When LaN4Rb2Re (space group I-4) (in the unit cell of K2LaReN4) is calculated with r²SCAN, the mean distance to the nearest neighbour is 2.158 Å and the mean distance from the Rb site to its 4 nearest neighbours is 2.920 Å.

We ran HSE06+D3 on C4H3OsO4P (space group Cc) (in the unit cell of C4H3FeO4P) and found that its mean distance to the nearest neighbour is 1.286 Å and its mean distance from the Os site to its 4 nearest neighbours is 1.921 Å.

When ordered Ti1.5Zr0.5InC (space group P-3m1) (in the unit cell of Hf3ZrIn2C2) is calculated with r²SCAN, the mean distance to the nearest neighbour is 2.459 Å and the mean distance from the Ti site to its 3 nearest neighbours is 2.200 Å.

We ran PBEsol on CoHgNi2 (space group P4/mmm) (in the unit cell of CoNi2Zn) and found that its mean distance to the nearest neighbour is 2.375 Å and its mean distance from the Hg site to its 12 nearest neighbours is 2.601 Å.